Computed values

When an Au monovacancy (V_Au) in AuK₅P₂ (No. 194) (growth conditions most conducive to defect formation) is calculated with r2SCAN+rVV10 with HSE06 band edges, the formation energy in the +3 charge state with the Fermi level at the valence band maximum is 1.03 eV, the formation energy in the +2 charge state with the Fermi level at the valence band maximum is 0.67 eV, the formation energy in the +1 charge state with the Fermi level at the valence band maximum is 0.65 eV, the formation energy in the 0 charge state with the Fermi level at the valence band maximum is 0.90 eV and the formation energy in the -1 charge state with the Fermi level at the valence band maximum is 1.53 eV.
When O on the Cl site (O_Cl) in octachloronaphthalene (No. 14) (4e site (0.25, 0.57, 0.26), in equilibrium with the decomposition products of the host) is calculated with r2SCAN+rVV10 with HSE06 band edges, the formation energy in the +1 charge state with the Fermi level at the valence band maximum is 1.72 eV, the formation energy in the 0 charge state with the Fermi level at the valence band maximum is 1.11 eV and the formation energy in the -1 charge state with the Fermi level at the valence band maximum is 2.97 eV.
When an interstitial Al atom (Alᵢ) in 2H-tungsten diselenide (growth conditions most conducive to defect formation) is calculated with r2SCAN+rVV10 with HSE06 band edges (remark: further charges may be stable), the formation energy in the +2 charge state with the Fermi level at the valence band maximum is 2.40 eV, the formation energy in the +1 charge state with the Fermi level at the valence band maximum is 2.75 eV and the formation energy in the 0 charge state with the Fermi level at the valence band maximum is 4.20 eV.
When Sn vacancy in BeSnP2 (I-42d) (in the growth that favours it most) is calculated with r2SCAN with HSE06 band edges (remark: further charges may be stable), the formation energy in the +2 charge state with the Fermi level at the valence band maximum is 1.81 eV, the formation energy in the +1 charge state with the Fermi level at the valence band maximum is 1.83 eV, the formation energy in the 0 charge state with the Fermi level at the valence band maximum is 2.19 eV, the formation energy in the -2 charge state with the Fermi level at the valence band maximum is 6.20 eV and the formation energy in the -3 charge state with the Fermi level at the valence band maximum is 7.74 eV.
When an Al monovacancy (V_Al) in AlGaO₃ (No. 155) (growth conditions most conducive to defect formation) is calculated with r2SCAN with HSE06 band edges, the formation energy in the +2 charge state with the Fermi level at the valence band maximum is 3.79 eV, the formation energy in the +1 charge state with the Fermi level at the valence band maximum is 4.94 eV, the formation energy in the -2 charge state with the Fermi level at the valence band maximum is 9.39 eV and the formation energy in the -3 charge state with the Fermi level at the valence band maximum is 12.09 eV.
We ran r2SCAN with HSE06 band edges on an Al monovacancy (V_Al) in Al₄Ba₃O₉ (No. 2) (2i site at (0.41, 0.18, 0.81), under the growth conditions most favorable for the defect) (remark: further charges may be stable) and found that its formation energy in the +2 charge state with the Fermi level at the valence band maximum is 3.62 eV, its formation energy in the +1 charge state with the Fermi level at the valence band maximum is 4.27 eV, its formation energy in the 0 charge state with the Fermi level at the valence band maximum is 5.37 eV, its formation energy in the -1 charge state with the Fermi level at the valence band maximum is 6.83 eV, its formation energy in the -2 charge state with the Fermi level at the valence band maximum is 9.23 eV and its formation energy in the -3 charge state with the Fermi level at the valence band maximum is 11.68 eV.
We ran r2SCAN with HSE06 band edges on Zn vacancy in CdZn2S3 (Cc) (site 4a at 0.0 0.25 0.5, in the growth that favours it most) and found that its formation energy in the -2 charge state with the Fermi level at the valence band maximum is 4.45 eV.
When Ce on Tb's site in Tb3WO6(BO3) (P63) (in the growth that favours it most) is calculated with r2SCAN with HSE06 band edges (remark: further charges may be stable), the formation energy in the +1 charge state with the Fermi level at the valence band maximum is -2.96 eV and the formation energy in the 0 charge state with the Fermi level at the valence band maximum is 0.05 eV.
We ran r2SCAN with HSE06 band edges on Li on the Mg site (Li_Mg) in barium magnesium carbonate (No. 167) (growth conditions most conducive to defect formation) (remark: further charges may be stable) and found that its formation energy in the 0 charge state with the Fermi level at the valence band maximum is 1.12 eV and its formation energy in the -1 charge state with the Fermi level at the valence band maximum is 2.44 eV.
When C on O's site in anhydrite (CaSO4) (Cmcm) (site 8f at 0 0.2 0.58, in the growth that favours it most) is calculated with r2SCAN with HSE06 band edges, the formation energy in the +2 charge state with the Fermi level at the valence band maximum is 0.48 eV, the formation energy in the +1 charge state with the Fermi level at the valence band maximum is 2.01 eV, the formation energy in the 0 charge state with the Fermi level at the valence band maximum is 5.01 eV, the formation energy in the -1 charge state with the Fermi level at the valence band maximum is 9.82 eV and the formation energy in the -2 charge state with the Fermi level at the valence band maximum is 15.55 eV.
We ran r2SCAN with HSE06 band edges on C on the N site (C_N) in tungsten dinitride (No. 227) (equilibrated with the crystal's decomposition phases) and found that its formation energy in the -1 charge state with the Fermi level at the valence band maximum is 4.54 eV.
When interstitial H in In3AlSb4 (P-43m) (in the growth that favours it most) is calculated with r2SCAN+rVV10 with HSE06 band edges, the formation energy in the +1 charge state with the Fermi level at the valence band maximum is 1.45 eV and the formation energy in the -1 charge state with the Fermi level at the valence band maximum is 2.27 eV.
When Te on the Bi site (Te_Bi) in Bi₂CaBa₂ (No. 36) (lattice site 4a (0 0.18 0.74), growth environment most favourable for its incorporation) is calculated with r2SCAN+rVV10 with HSE06 band edges, the formation energy in the +1 charge state with the Fermi level at the valence band maximum is -0.07 eV and the formation energy in the 0 charge state with the Fermi level at the valence band maximum is 1.27 eV.
We ran r2SCAN+rVV10 with HSE06 band edges on an interstitial H atom (Hᵢ) in PdBaS₂ (No. 63) (growth conditions most conducive to defect formation) (remark: further charges may be stable) and found that its formation energy in the +1 charge state with the Fermi level at the valence band maximum is 0.44 eV, its formation energy in the 0 charge state with the Fermi level at the valence band maximum is 1.44 eV, its formation energy in the -1 charge state with the Fermi level at the valence band maximum is 2.84 eV and its formation energy in the -2 charge state with the Fermi level at the valence band maximum is 4.56 eV.
When a F monovacancy (V_F) in strontium aluminum fluoride (No. 14) (4e position (0.22, 0.61, 0.85), grown under conditions most conducive to this defect) is calculated with r2SCAN with HSE06 band edges, the formation energy in the +1 charge state with the Fermi level at the valence band maximum is -5.84 eV, the formation energy in the 0 charge state with the Fermi level at the valence band maximum is 1.83 eV and the formation energy in the -1 charge state with the Fermi level at the valence band maximum is 10.07 eV.
When an interstitial H atom (Hᵢ) in Pt₂Ba₅O₉ (No. 150) (growth conditions most conducive to defect formation) is calculated with r2SCAN with HSE06 band edges, the formation energy in the +1 charge state with the Fermi level at the valence band maximum is -0.70 eV, the formation energy in the 0 charge state with the Fermi level at the valence band maximum is 1.41 eV and the formation energy in the -1 charge state with the Fermi level at the valence band maximum is 3.52 eV.